Simulation summary

Crystal	Space group	Case	Method	Remark	ε_s
InSc2YN4	#10	-0.5% uniaxial strain along [001]	GGA-PBE	doubtful	57.3
Mo2K3O7I	#194	-	GGA-PBEsol	-	11.8